First-principles data

When Mo2CuAl5 [P4/mmm] is calculated with rSCAN, the density of states within about 0.2 eV of the Fermi level is 0.103 states/eV per atom.